Simulation summary

Within HSE06, AgGa3As2S2 [Pmc2_1] is found to have a formation energy per atom of -0.53 eV per atom.

Mg2InB2 [R-3m] (spin-orbit: if heavy) was studied in anisotropic Eliashberg theory in r2SCAN, where its superconducting transition temperature from anisotropic Eliashberg theory in r2SCAN, including any correction for spin-orbit coupling equals 0.5 K.

ScInS2 [R-3m] was studied in HSE06, where its net magnetization equals 0.00 μB per atom.

Within r2SCAN+U, La5Mo2O12 [C2] is found to have a formation energy per atom of -3.28 eV per atom.

Ba6SrBi3F8 [P4/mmm] (wavelength: 633, thickness: 10) was studied in PBEsol, from the optical spectrum, where its intraband plasma frequency equals 3.53 eV.

KSnSb [P63mc] (temperature: 600, carriers: electrons, doping: 19) was studied in strained cells' stresses (r2SCAN+rVV10), where its longitudinal modulus C_L as entered in AMSET equals 47 GPa.

TlIn3S3 [Pnnm] (temperature: 600, bands: hse06, carriers: holes, doping: 19) was studied in phonons at Γ and the response to a field (r2SCAN+rVV10), where its ε_s (AMSET input) equals 19.6 and its ħω_po equals 23 meV.

Within r2SCAN+rVV10, NH4In4I5 [Cmm2] is found to have a net magnetization of 0.00 μB per atom.

Within r2SCAN, Be7GeN6 [C222] is found to have a mean atomic volume of 7.4 A^3/atom.

Within r2SCAN, GeSi7O16 [P3121] is found to have a ρ of 2.86 g cm⁻³, a decomposition energy ΔE_d (compound minus competing phases) of 13 meV/atom and a cohesive energy of the solid of 6.28 eV per atom.

Within r2SCAN+rVV10, Li2NbVS4 [Pmma] is found to have a shear elastic modulus of 61 GPa and a Young's modulus of 146 GPa.

Within r2SCAN, LiPd2Ga [P63/mmc] is found to have a formation energy per atom of -0.52 eV per atom.